Simulation summary

Formula & Space group & Case & Functional & DOS near E$_{F}$ (about ±0.2 eV) [states/eV per atom] \\
\hline
Ga$_{4}$Ti$_{2}$La(101) & I4/mmm & 12.7 Å film & DFT (LDA) & 1.021 \\
SnRh$_{2}$Y(10-10) & P6$_{3}$/mmc & 11.5 Å film & hybrid DFT (HSE06) & 0.449 \\
LaTeSe2O & P4/nmm & (100) surface, 8.2 Å film & DFT (r2SCAN) & 0.426 \\
GaIrZr$_{4}$(100) & I422 & 6.6 Å film & r2SCAN+SOC & 0.877 \\